First-principles data

When Ti_{Hf}–N_{O} in ferroelectric orthorhombic HfO2 (lowest-energy configuration for each charge state) is calculated with r2SCAN meta-GGA (remark: not checked against measurements), the lowest principal value of the force dipole tensor at defect charge q = -1, Fermi level at the top of the valence band (positive when it dilates the crystal) is -4.0 eV, the median eigenvalue of Pij for q = -1 and EF = Ev (positive = lattice expansion) is -2.5 eV and the largest elastic dipole eigenvalue at charge -1, Fermi energy at the valence-band maximum (positive if the lattice expands) is 1.5 eV.
When an Ag_{Si} center in alpha-quartz O2Si [P3221, No. 154] (lowest-energy configuration for each charge state) is calculated with DD-r²SCAN (remark: the supercell may bias an open shell's anisotropy; not checked against measurements), the lowest eigenvalue of the elastic dipole tensor in charge state 0 (positive for lattice expansion) is -1.9 eV, the intermediate eigenvalue of the elastic dipole tensor in charge state 0 (positive for lattice expansion) is 2.9 eV and the largest eigenvalue of the defect force-dipole tensor at charge 0 (positive when the defect expands the lattice) is 6.9 eV.
We ran DFT (PBEsol) on V_{Co}–Sn_{Co} in hcp Co [P63/mmc, No. 194] (in the lowest-energy configuration along its migration path) (remark: a rival form or path lies close; the same calculation in RPBE missed its lab check) and found that its lowest principal elastic dipole moment (positive sign: defect expands the lattice) is 2.0 eV, its second-largest principal component of the elastic dipole tensor (positive if the defect expands the lattice) is 7.8 eV and its largest principal value of the elastic dipole tensor (positive for lattice expansion) is 9.1 eV.
When a F_{O} center in ordered Hf0.5Zr0.5O2 [Pc, No. 7] (chemically ordered alloy, most stable configuration at every charge state) is calculated with HSE06 hybrid DFT (remark: not checked against measurements), the lowest principal value of the force dipole tensor at defect charge q = +1, Fermi level at the top of the valence band (positive when it dilates the crystal) is -2.9 eV, the median eigenvalue of Pij for q = +1 and EF = Ev (positive = lattice expansion) is 1.6 eV and the largest elastic dipole eigenvalue at charge +1, Fermi energy at the valence-band maximum (positive if the lattice expands) is 3.6 eV.
We ran HSE06 hybrid DFT on a H_{i} center in zinc-blende GaSb (in the lowest-energy configuration along its migration path) (remark: a rival form or path lies close; not checked against measurements) and found that its lowest principal value of the force dipole tensor at defect charge q = +1, Fermi level at the top of the valence band (positive when it dilates the crystal) is 4.5 eV, its median eigenvalue of Pij for q = +1 and EF = Ev (positive = lattice expansion) is 4.5 eV and its largest elastic dipole eigenvalue at charge +1, Fermi energy at the valence-band maximum (positive if the lattice expands) is 7.2 eV.
When interstitial O in cubic Y2O3 [Ia-3] (in its lowest form at each charge) is calculated with r2SCAN meta-GGA (remark: the supercell may bias an open shell's anisotropy; not checked against measurements), the lowest principal value of the force dipole tensor at defect charge q = +1, Fermi level at the top of the valence band (positive when it dilates the crystal) is 3.6 eV, the median eigenvalue of Pij for q = +1 and EF = Ev (positive = lattice expansion) is 7.7 eV and the largest elastic dipole eigenvalue at charge +1, Fermi energy at the valence-band maximum (positive if the lattice expands) is 12.7 eV.
When a V_{C} center in 3C-CSi [F-43m, No. 216] (lowest-energy configuration for each charge state) is calculated with r2SCAN meta-GGA (remark: not checked against measurements), the lowest eigenvalue of the elastic dipole tensor in charge state 0 (positive for lattice expansion) is -10.0 eV, the intermediate eigenvalue of the elastic dipole tensor in charge state 0 (positive for lattice expansion) is -10.0 eV and the largest eigenvalue of the defect force-dipole tensor at charge 0 (positive when the defect expands the lattice) is 12.2 eV.
We ran HSE06 hybrid DFT on a Pt_{Si} center in beta-N4Si3 [P63/m, No. 176] (lowest-energy configuration for each charge state) (remark: the supercell may bias an open shell's anisotropy; not checked against measurements) and found that its lowest principal value of the force dipole tensor at defect charge q = +1, Fermi level at the top of the valence band (positive when it dilates the crystal) is 0.0 eV, its median eigenvalue of Pij for q = +1 and EF = Ev (positive = lattice expansion) is 9.3 eV and its largest elastic dipole eigenvalue at charge +1, Fermi energy at the valence-band maximum (positive if the lattice expands) is 18.0 eV.
When O_{N}–Hf_{Al} in wurtzite AlN (lowest-energy configuration for each charge state) is calculated with r2SCAN meta-GGA (remark: not checked against measurements), the lowest principal value of the force dipole tensor at defect charge q = +1, Fermi level at the top of the valence band (positive when it dilates the crystal) is 7.6 eV, the median eigenvalue of Pij for q = +1 and EF = Ev (positive = lattice expansion) is 9.5 eV and the largest elastic dipole eigenvalue at charge +1, Fermi energy at the valence-band maximum (positive if the lattice expands) is 15.6 eV.
We ran RPBE on a Pd_{Al} center in L12 Al3Sc (remark: not checked against measurements) and found that its lowest principal elastic dipole moment (positive sign: defect expands the lattice) is -2.0 eV, its second-largest principal component of the elastic dipole tensor (positive if the defect expands the lattice) is 0.2 eV and its largest principal value of the elastic dipole tensor (positive for lattice expansion) is 0.2 eV.
When F_{i}–C_{i} in c-Si (lowest-energy configuration for each charge state) is calculated with DD-r²SCAN, the lowest eigenvalue of the elastic dipole tensor in charge state 0 (positive for lattice expansion) is 1.0 eV, the intermediate eigenvalue of the elastic dipole tensor in charge state 0 (positive for lattice expansion) is 9.4 eV and the largest eigenvalue of the defect force-dipole tensor at charge 0 (positive when the defect expands the lattice) is 19.0 eV.
We ran r2SCAN meta-GGA on Si on Ga's site next to interstitial O in beta-Ga2O3 [C2/m] (in its lowest form at each charge) (remark: not checked against measurements) and found that its lowest principal value of the force dipole tensor at defect charge q = -1, Fermi level at the top of the valence band (positive when it dilates the crystal) is 3.8 eV, its median eigenvalue of Pij for q = -1 and EF = Ev (positive = lattice expansion) is 8.8 eV and its largest elastic dipole eigenvalue at charge -1, Fermi energy at the valence-band maximum (positive if the lattice expands) is 9.8 eV.
When V_{O}–Al_{La} in hexagonal La2O3 [P-3m1, No. 164] (lowest-energy configuration for each charge state) is calculated with HSE06 hybrid DFT (remark: the supercell may bias an open shell's anisotropy; not checked against measurements), the lowest principal value of the force dipole tensor at defect charge q = +1, Fermi level at the top of the valence band (positive when it dilates the crystal) is -10.4 eV, the median eigenvalue of Pij for q = +1 and EF = Ev (positive = lattice expansion) is -6.3 eV and the largest elastic dipole eigenvalue at charge +1, Fermi energy at the valence-band maximum (positive if the lattice expands) is 3.2 eV.
When a vacancy of O next to a vacancy of O in ZrSiO4 [I41/amd] (in its lowest form at each charge) is calculated with DD-r²SCAN (remark: not checked against measurements), the lowest principal value of the force dipole tensor at defect charge q = +4, Fermi level at the top of the valence band (positive when it dilates the crystal) is 0.8 eV, the median eigenvalue of Pij for q = +4 and EF = Ev (positive = lattice expansion) is 6.9 eV and the largest elastic dipole eigenvalue at charge +4, Fermi energy at the valence-band maximum (positive if the lattice expands) is 15.4 eV.
When interstitial Ag in wurtzite GaN [P63mc] (in its lowest form at each charge) is calculated with DD-r²SCAN (remark: not checked against measurements), the lowest principal value of the force dipole tensor at defect charge q = +2, Fermi level at the top of the valence band (positive when it dilates the crystal) is 25.8 eV, the median eigenvalue of Pij for q = +2 and EF = Ev (positive = lattice expansion) is 25.9 eV and the largest elastic dipole eigenvalue at charge +2, Fermi energy at the valence-band maximum (positive if the lattice expands) is 27.0 eV.
We ran DD-r²SCAN on a V_{Ga} center in GaInO4Zn [P2/m, No. 10] (ordered cation sublattice, most stable configuration taken separately for each charge state) (remark: not checked against measurements) and found that its lowest principal value of the force dipole tensor at defect charge q = -3, Fermi level at the top of the valence band (positive when it dilates the crystal) is -1.9 eV, its median eigenvalue of Pij for q = -3 and EF = Ev (positive = lattice expansion) is 9.7 eV and its largest elastic dipole eigenvalue at charge -3, Fermi energy at the valence-band maximum (positive if the lattice expands) is 16.1 eV.
When a N_{i} center in rock-salt CTi [Fm-3m, No. 225] (in the lowest-energy configuration along its migration path) is calculated with r2SCAN meta-GGA (remark: a rival form or path lies close; not checked against measurements), the lowest principal elastic dipole moment (positive sign: defect expands the lattice) is 3.3 eV, the second-largest principal component of the elastic dipole tensor (positive if the defect expands the lattice) is 3.3 eV and the largest principal value of the elastic dipole tensor (positive for lattice expansion) is 24.3 eV.
When V_{O}–P_{Si} in zircon-type HfO4Si (lowest-energy configuration for each charge state) is calculated with r2SCAN meta-GGA (remark: not checked against measurements), the lowest principal value of the force dipole tensor at defect charge q = +1, Fermi level at the top of the valence band (positive when it dilates the crystal) is -10.0 eV, the median eigenvalue of Pij for q = +1 and EF = Ev (positive = lattice expansion) is -5.6 eV and the largest elastic dipole eigenvalue at charge +1, Fermi energy at the valence-band maximum (positive if the lattice expands) is -3.2 eV.
When H_{i}–N_{C} in C [Fd-3m, No. 227] (lowest-energy configuration for each charge state) is calculated with HSE06 hybrid DFT, the lowest eigenvalue of the elastic dipole tensor in charge state 0 (positive for lattice expansion) is -0.6 eV, the intermediate eigenvalue of the elastic dipole tensor in charge state 0 (positive for lattice expansion) is -0.6 eV and the largest eigenvalue of the defect force-dipole tensor at charge 0 (positive when the defect expands the lattice) is 41.4 eV.
When a Cu_{Co} center in B20 CoSi [P213, No. 198] is calculated with RPBE (remark: not checked against measurements), the lowest principal elastic dipole moment (positive sign: defect expands the lattice) is 3.0 eV, the second-largest principal component of the elastic dipole tensor (positive if the defect expands the lattice) is 3.0 eV and the largest principal value of the elastic dipole tensor (positive for lattice expansion) is 5.1 eV.
When V_{Si}–B_{Si} in CaF2-type NiSi2 (in the lowest-energy configuration along its migration path) is calculated with RPBE (remark: not checked against measurements), the lowest principal elastic dipole moment (positive sign: defect expands the lattice) is -17.7 eV, the second-largest principal component of the elastic dipole tensor (positive if the defect expands the lattice) is -17.5 eV and the largest principal value of the elastic dipole tensor (positive for lattice expansion) is -16.9 eV.
We ran RPBE on Pd on Ni's site next to a vacancy of Ni in MnP-type NiSi [Pnma] (in the lowest form on its migration path) (remark: a rival form or path lies close; not checked against measurements) and found that its lowest principal elastic dipole moment (positive sign: defect expands the lattice) is -0.7 eV, its second-largest principal component of the elastic dipole tensor (positive if the defect expands the lattice) is 0.9 eV and its largest principal value of the elastic dipole tensor (positive for lattice expansion) is 1.7 eV.
When a C_{i} center in wurtzite OZn [P63mc, No. 186] (in the lowest-energy configuration along its migration path) is calculated with r2SCAN meta-GGA (remark: a rival form or path lies close; not checked against measurements), the lowest principal value of the force dipole tensor at defect charge q = +2, Fermi level at the top of the valence band (positive when it dilates the crystal) is 15.5 eV, the median eigenvalue of Pij for q = +2 and EF = Ev (positive = lattice expansion) is 20.3 eV and the largest elastic dipole eigenvalue at charge +2, Fermi energy at the valence-band maximum (positive if the lattice expands) is 28.6 eV.
When Al on Zr's site next to F on O's site in monoclinic ZrO2 [P21/c] (in its lowest form at each charge) is calculated with HSE06 hybrid DFT (remark: not checked against measurements), the lowest eigenvalue of the elastic dipole tensor in charge state 0 (positive for lattice expansion) is -10.5 eV, the intermediate eigenvalue of the elastic dipole tensor in charge state 0 (positive for lattice expansion) is -5.4 eV and the largest eigenvalue of the defect force-dipole tensor at charge 0 (positive when the defect expands the lattice) is 0.5 eV.
When a W_{Sn} center in rutile O2Sn (lowest-energy configuration for each charge state) is calculated with DD-r²SCAN (remark: not checked against measurements), the lowest principal value of the force dipole tensor at defect charge q = +2, Fermi level at the top of the valence band (positive when it dilates the crystal) is -10.9 eV, the median eigenvalue of Pij for q = +2 and EF = Ev (positive = lattice expansion) is -6.1 eV and the largest elastic dipole eigenvalue at charge +2, Fermi energy at the valence-band maximum (positive if the lattice expands) is 0.3 eV.
When a Ge_{i} center in rock-salt MgO (in the lowest-energy configuration along its migration path) is calculated with DFT (PBEsol) (remark: not checked against measurements), the lowest principal value of the force dipole tensor at defect charge q = +2, Fermi level at the top of the valence band (positive when it dilates the crystal) is 26.9 eV, the median eigenvalue of Pij for q = +2 and EF = Ev (positive = lattice expansion) is 26.9 eV and the largest elastic dipole eigenvalue at charge +2, Fermi energy at the valence-band maximum (positive if the lattice expands) is 37.7 eV.
We ran HSE06 hybrid DFT on a vacancy of Sc in cubic Sc2O3 [Ia-3] (in its lowest form at each charge) (remark: the supercell may bias an open shell's anisotropy; not checked against measurements) and found that its lowest eigenvalue of the elastic dipole tensor in charge state 0 (positive for lattice expansion) is -3.1 eV, its intermediate eigenvalue of the elastic dipole tensor in charge state 0 (positive for lattice expansion) is 7.5 eV and its largest eigenvalue of the defect force-dipole tensor at charge 0 (positive when the defect expands the lattice) is 9.7 eV.
We ran r2SCAN meta-GGA on C_{O}–Al_{In} in cubic In2O3 (lowest-energy configuration for each charge state) (remark: not checked against measurements) and found that its lowest principal value of the force dipole tensor at defect charge q = +2, Fermi level at the top of the valence band (positive when it dilates the crystal) is 9.8 eV, its median eigenvalue of Pij for q = +2 and EF = Ev (positive = lattice expansion) is 15.0 eV and its largest elastic dipole eigenvalue at charge +2, Fermi energy at the valence-band maximum (positive if the lattice expands) is 23.6 eV.
When a vacancy of Al next to interstitial H in θ-Al2O3 [C2/m] (in its lowest form at each charge) is calculated with DD-r²SCAN (remark: the supercell may bias an open shell's anisotropy; not checked against measurements), the lowest eigenvalue of the elastic dipole tensor in charge state 0 (positive for lattice expansion) is -9.7 eV, the intermediate eigenvalue of the elastic dipole tensor in charge state 0 (positive for lattice expansion) is 1.1 eV and the largest eigenvalue of the defect force-dipole tensor at charge 0 (positive when the defect expands the lattice) is 5.4 eV.